Computed values

compound & symmetry & system & functional & remark & result & experiment \\
\hline
GdPt$_{5}$Al$_{2}$ & #139 & - & LDA & - & magnetic moment 0.88 μB per atom & - \\
K$_{3}$Na$_{6}$As$_{2}$P & #71 & -3% biaxial strain in the (010) plane & LDA & - & calculated smallest direct gap 0.561 eV & - \\
Ba2BeAs2 & Cmc21 & - & HSE06 & - & formation energy -0.99 eV per atom & - \\
MgZrRu$_{4}$ & #216 & on the lattice of MgZrFe4 & MACE-MPA-0 (machine-learned potential) & without LO-TO splitting & highest zone-center phonon 428 cm⁻¹ & - \\
GaAl2P3 & I-4m2 & at 1 GPa & r²SCAN & - & lattice constant a 3.852 Å; lattice constant c 16.32 Å; density 2.970 g/cm³; mean distance to the nearest neighbour 2.357 Å; shortest distance from P to its first shell of neighbours 2.356 Å; longest distance from P to its first shell of neighbours 2.360 Å & - \\
Nb$_{8}$Ni$_{3}$Ru & #12 & -3% biaxial strain in the (001) plane, other dimensions held & optB88-vdW & - & density of states within about 0.4 eV of the Fermi level 0.938 states/eV per atom & - \\
W$_{2}$MoGeC$_{4}$ & #156 & +1% biaxial strain in the (11-20) plane & HSE03 & - & volume 12.6 Å³ per atom & - \\
HfGe$_{5}$N$_{8}$ & #82 & - & r²SCAN & - & formation energy -0.31 eV per atom & - \\
CuPt-ordered Ga2AsP & R3m & - & HSE12 & - & calculated smallest direct gap 2.134 eV & GaP0.5As0.5 (alloy, F-43m): smallest direct gap 2.04 eV (polycrystal, 1e+17 carriers per cm³, 300 K, electroreflectance) \\
ordered Sn$_{1.25}$Si$_{0.75}$Pb & #156 & - & LDA & - & volume 32.1 Å³ per atom & - \\
CdNbPt2 & P4/mmm & - & WC & - & density of states within about 0.2 eV of the Fermi level 0.418 states/eV per atom; mean Fermi velocity 6.132 10⁵ m/s & - \\
Sc$_{2}$MoZn & #123 & - & r²SCAN & - & volume 18.4 Å³ per atom & - \\